Simulation summary

ωB97M-V/SMD//B3LYP-D4 gives hydrolysis of the Ga–As bond in the GaAs cluster model GaCl<sub>2</sub>(H<sub>2</sub>O)-AsH<sub>2</sub> by H2O in aqueous solution (microsolvated by 3 additional waters, hydrolysis in pure water) (remark: this method missed its lab check; includes the metal's uptake of water; the metal may hold too few waters) an electronic energy of the reactant complex relative to the isolated reactants of -48.7 kJ/mol, an electronic energy of the first transition state relative to the separated reactants (H transfer) of 25.3 kJ/mol, an electronic energy of the intermediate relative to the separated reactants (with the bond whole and no new group other than water on the metal) of -4.9 kJ/mol, an electronic energy ΔE of the second TS (rupture of the Ga–As bond) measured from the separated reactants of 6.9 kJ/mol and an E<sub>el</sub>(product complex) − E<sub>el</sub>(separated reactants) of -31.4 kJ/mol. ωB97M-V/SMD//B3LYP-D4 predicts that the aqueous cleavage of the Si-Ge bond of SiHF2-GeH3 (a cluster model of SiGe) by F⁻ (3 further explicit waters, etchant at 1 mol/L, associative path) (remark: this method missed its lab check) has an electronic energy of the reactant complex relative to the isolated reactants of -23.5 kJ/mol, a ΔE<sub>elec</sub> of the first intermediate (adduct) vs. separated reactants of -82.3 kJ/mol, an electronic energy change from the separated reactants to the second transition state, in which a new Si–O bond is formed of -57.5 kJ/mol, a ΔE<sub>elec</sub> of INT2 (adduct) vs. separated reactants of -59.9 kJ/mol, an electronic energy of TS3 (Si-Ge bond cleavage) relative to the separated reactants of -43.7 kJ/mol and an electronic energy of the third intermediate relative to the separated reactants (with the bond broken and a new group on the center) of -55.0 kJ/mol. ωB97M-V/SMD//B3LYP-D4 predicts that the aqueous reaction of HF with Si(NHSiH<sub>3</sub>)(NH<sub>2</sub>)<sub>2</sub>–NH<sub>2</sub> (a molecular model of silicon nitride) to cleave the Si–N linkage (3 additional explicit water molecules, 1 M etchant, associative mechanism) (remark: this method missed its lab check) has an electronic energy of the reactant complex relative to the isolated reactants of -57.0 kJ/mol, an electronic energy of the first transition state (Si-F bond formation) relative to the separated reactants of -58.8 kJ/mol, an electronic energy of INT (adduct) relative to infinitely separated reactants of -120.3 kJ/mol, an electronic energy ΔE of the second TS (rupture of the Si–N bond) measured from the separated reactants of -85.7 kJ/mol and an E<sub>el</sub>(product complex) − E<sub>el</sub>(separated reactants) of -167.1 kJ/mol. ωB97M-V/SMD//B3LYP-D4 gives the aqueous cleavage of the In-O bond of In(OH)F(H2O)-OIn(OH)2(H2O) (a cluster model of In2O3) by HF (3 further explicit waters, etchant at 1 mol/L, a path on which the metal first binds the new group) (remark: this method missed its lab check; includes the metal's uptake of water; the metal may hold too few waters; forms with a further bridge, which can be much lower, were left out) an electronic energy of the reactant complex relative to the isolated reactants of -137.7 kJ/mol, an electronic energy of the first transition state (In-F bond formation) relative to the separated reactants of -121.5 kJ/mol, an electronic energy, with respect to the isolated reactants, of the intermediate with the bond unbroken and a new group other than H2O bound to the metal centre of -161.4 kJ/mol, an electronic energy ΔE of the second TS (rupture of the In–O bond) measured from the separated reactants of -119.6 kJ/mol and an E<sub>el</sub>(product complex) − E<sub>el</sub>(separated reactants) of -118.8 kJ/mol. ωB97M-V/SMD//B3LYP-D4 predicts that water-induced Si–Si bond scission in the Si(SiH<sub>3</sub>)(OH)<sub>2</sub>-SiH<sub>3</sub> cluster model of silicon in aqueous solution (model with 3 extra explicit waters, reacting directly in pure water without forming an adduct) (remark: this method missed its lab check) has an electronic energy of the reactant complex relative to the isolated reactants of -38.3 kJ/mol, an electronic energy of the first transition state relative to the separated reactants (Si-O forms, Si-Si breaks and H transfer) of 34.8 kJ/mol, a relative electronic energy of the bond-cleaved intermediate with a new group on the central atom (separated reactants as zero) of 29.2 kJ/mol, a TS2 electronic energy (H transfer, vs. free reactants) of 38.3 kJ/mol and an E<sub>el</sub>(product complex) − E<sub>el</sub>(separated reactants) of -141.0 kJ/mol. ωB97M-V/SMD//B3LYP-D4 gives the aqueous cleavage of the Si-N bond of Si(NH2)3-N(SiH3)2 (a cluster model of silicon nitride) by HF2⁻ (3 further explicit waters, etchant at 1 mol/L, associative path) (remark: this method missed its lab check) an electronic energy of the reactant complex relative to the isolated reactants of -43.5 kJ/mol, an electronic energy of the first transition state (Si-F bond formation) relative to the separated reactants of -43.9 kJ/mol, an electronic energy of INT (adduct) relative to infinitely separated reactants of -89.2 kJ/mol, an electronic energy of TS2 (Si-N bond cleavage and H transfer) relative to the separated reactants of 9.5 kJ/mol and an E<sub>el</sub>(product complex) − E<sub>el</sub>(separated reactants) of -99.4 kJ/mol. ωB97M-V/SMD//B3LYP-D4 gives hydrolysis of the Si–N bond in the SiCN cluster model Si(OH)<sub>3</sub>-NHSi(CH<sub>3</sub>)<sub>3</sub> by H2O in aqueous solution (associative route in pure H₂O, 3 explicit waters in addition to the reactants) (remark: this method missed its lab check) an electronic energy of the reactant complex relative to the isolated reactants of -48.2 kJ/mol, an electronic energy of the first transition structure (Si–O formation accompanied by 2 H transfers) measured from the reactants at infinite separation of 20.9 kJ/mol, an electronic energy of INT (adduct) relative to infinitely separated reactants of -50.6 kJ/mol, an electronic energy ΔE of the second TS (rupture of the Si–N bond) measured from the separated reactants of -31.0 kJ/mol and an E<sub>el</sub>(product complex) − E<sub>el</sub>(separated reactants) of -75.2 kJ/mol. ωB97M-V/SMD//B3LYP-D4 gives the hydrolysis of the Si–H bond of SiHF<sub>2</sub>-H in water (associative route in pure H₂O, 3 explicit waters in addition to the reactants) (remark: this method missed its lab check) an electronic energy of the reactant complex relative to the isolated reactants of -11.9 kJ/mol, a TS1 electronic energy relative to infinitely separated reactants (Si-O bond forming, H transferring) of 5.5 kJ/mol, an electronic energy of transition state 2, where the silicon–hydrogen bond breaks and hydrogen is transferred, relative to infinitely separated reactants of 28.7 kJ/mol and an E<sub>el</sub>(product complex) − E<sub>el</sub>(separated reactants) of -95.8 kJ/mol. ωB97M-V/SMD//B3LYP-D4 predicts that the aqueous oxidation of the Si-Si bond of SiF-Si across the dimer of a nine-atom cage cut from Si(100) and capped with H (a cluster model of silicon) by HO2⁻ (stepwise oxidation mechanism, 3 additional explicit waters, etchant concentration 1 mol/L) (remark: this method missed its lab check) has an electronic energy of the reactant complex relative to the isolated reactants of -30.8 kJ/mol, a TS1 electronic energy relative to infinitely separated reactants (Si-O bond forming, H transferring) of -19.2 kJ/mol, a ΔE<sub>elec</sub> of the first intermediate (adduct) vs. separated reactants of -85.8 kJ/mol, a ΔE‡_elec (separated reactants → TS2, Si–Si bond rupture) of -70.6 kJ/mol, an electronic energy of IM2 (bond cleaved, new group attached to the centre) with respect to the isolated reactants of -88.3 kJ/mol and an electronic energy of the third transition state relative to the separated reactants (Si-O forms, O-O breaks and 2 H transfers) of -36.4 kJ/mol. ωB97M-V/SMD//B3LYP-D4 predicts that the aqueous cleavage of the Si-N bond of Si(NHSiH3)3-NH2 (a cluster model of silicon nitride) by water (helped by H2SO4) (3 further explicit waters, etchant at 1 mol/L, its parts already together, associative path) (remark: this method missed its lab check) has an electronic energy of the reactant complex relative to the isolated reactants of -84.9 kJ/mol, an electronic energy of the first transition state (Si-O bond formation) relative to the separated reactants of -67.2 kJ/mol, a ΔE<sub>elec</sub> of the first intermediate (adduct) vs. separated reactants of -81.7 kJ/mol, a TS2 electronic energy (H transfer, vs. free reactants) of -62.0 kJ/mol, a ΔE<sub>elec</sub> of INT2 (adduct) vs. separated reactants of -83.9 kJ/mol and an electronic energy of TS3 (H transfer) relative to the separated reactants of -83.5 kJ/mol. ωB97M-V/SMD//B3LYP-D4 predicts that aqueous-phase rupture of the Ti–N linkage in TiF<sub>3</sub>-NH<sub>2</sub>, a molecular model of surface-oxidised titanium nitride, by HF together with H<sub>3</sub>O⁺ (microsolvated by 3 additional H2O, c(preassociated etchant) = 1 mol/L, entering ligand first adds to the metal center) (remark: this method missed its lab check; includes the metal's uptake of water; the metal may hold too few waters) has an electronic energy of the reactant complex relative to the isolated reactants of -176.2 kJ/mol, a TS1 electronic energy relative to infinitely separated reactants (Ti-F bond forming, H transferring) of -127.1 kJ/mol, an electronic energy, with respect to the isolated reactants, of the intermediate with the bond unbroken and a new group other than H2O bound to the metal centre of -206.9 kJ/mol, an electronic energy of TS2 (Ti-N bond cleavage and H transfer) relative to the separated reactants of -147.6 kJ/mol and an E<sub>el</sub>(product complex) − E<sub>el</sub>(separated reactants) of -254.1 kJ/mol. ωB97M-V/SMD//B3LYP-D4 predicts that borosilicate glass B-O scission by H<sub>3</sub>PO<sub>4</sub> (aqueous, cluster model BF<sub>2</sub>-OSi(OH)<sub>3</sub>) (3 additional explicit water molecules, 1 M etchant, associative mechanism) (remark: this method missed its lab check) has an electronic energy of the reactant complex relative to the isolated reactants of -59.9 kJ/mol, a ΔE<sub>elec</sub> of the first intermediate (adduct) vs. separated reactants of -113.0 kJ/mol, an electronic energy of TS2 (2 H transfers) relative to the separated reactants of -85.0 kJ/mol, a ΔE<sub>elec</sub> of INT2 (adduct) vs. separated reactants of -88.4 kJ/mol and an E<sub>el</sub>(product complex) − E<sub>el</sub>(separated reactants) of -100.4 kJ/mol. ωB97M-V/SMD//B3LYP-D4 predicts that Y–O bond cleavage in Y(OH)F(H<sub>2</sub>O)-OY(OH)<sub>2</sub>(H<sub>2</sub>O) (a cluster model of Y<sub>2</sub>O<sub>3</sub>) by HCl in aqueous solution (microsolvated by 3 additional H2O, c(preassociated etchant) = 1 mol/L, entering ligand first adds to the metal center) (remark: this method missed its lab check; includes the metal's uptake of water; the metal may hold too few waters; forms with a further bridge, which can be much lower, were left out) has an electronic energy of the reactant complex relative to the isolated reactants of -197.2 kJ/mol, an electronic energy of the first transition state (Y-Cl bond formation) relative to the separated reactants of -187.6 kJ/mol, an electronic energy, with respect to the isolated reactants, of the intermediate with the bond unbroken and a new group other than H2O bound to the metal centre of -211.8 kJ/mol, an electronic energy ΔE of the second TS (rupture of the Y–O bond) measured from the separated reactants of -170.5 kJ/mol and an E<sub>el</sub>(product complex) − E<sub>el</sub>(separated reactants) of -175.8 kJ/mol. ωB97M-V/SMD//B3LYP-D4 predicts that the Si-O bond-breaking step for hydridosilsesquioxane (cluster model SiH(OH)<sub>2</sub>-OSiH<sub>3</sub>) reacting with OH⁻ in water (3 additional explicit water molecules, 1 M etchant, associative mechanism) (remark: this method missed its lab check) has an electronic energy of the reactant complex relative to the isolated reactants of -90.4 kJ/mol, an electronic energy of the first transition state (Si-O bond formation) relative to the separated reactants of -35.6 kJ/mol, an electronic energy of INT (adduct) relative to infinitely separated reactants of -78.8 kJ/mol, an electronic energy ΔE of the second TS (rupture of the Si–O bond) measured from the separated reactants of -60.6 kJ/mol and an E<sub>el</sub>(product complex) − E<sub>el</sub>(separated reactants) of -91.1 kJ/mol. ωB97M-V/SMD//B3LYP-D4 predicts that the aqueous cleavage of the Si-Br bond of SiH3-Br by HF2⁻ (3 further explicit waters, etchant at 1 mol/L, associative path) (remark: this method missed its lab check) has an electronic energy of the reactant complex relative to the isolated reactants of -14.0 kJ/mol, an electronic energy of INT (adduct) relative to infinitely separated reactants of -81.7 kJ/mol and an E<sub>el</sub>(product complex) − E<sub>el</sub>(separated reactants) of -98.7 kJ/mol. ωB97M-V/SMD//B3LYP-D4 gives Ti–O bond cleavage in Ti(OH)<sub>2</sub>F-OTi(OH)<sub>3</sub> (a cluster model of TiO<sub>2</sub>) by H<sub>3</sub>PO<sub>4</sub> in aqueous solution (3 extra explicit H2O, [etchant] = 1 M, incoming ligand coordinates to the metal first) (remark: this method missed its lab check; includes the metal's uptake of water; the metal may hold too few waters; forms with a further bridge, which can be much lower, were left out) an electronic energy of the reactant complex relative to the isolated reactants of -72.0 kJ/mol, an electronic energy of the first transition state (Ti-O bond formation) relative to the separated reactants of -63.2 kJ/mol, a ΔE<sub>elec</sub> of Int1 (incoming non-aqua ligand coordinated to the metal, bond not yet cleaved) relative to infinitely separated reactants of -104.1 kJ/mol, a TS2 electronic energy (H transfer, vs. free reactants) of -69.4 kJ/mol, an electronic energy ΔE of intermediate 2 measured from the isolated reactants, with the bond retained and a new non-aqua ligand on the metal of -92.9 kJ/mol and an E<sub>el</sub>(product complex) − E<sub>el</sub>(separated reactants) of -56.8 kJ/mol.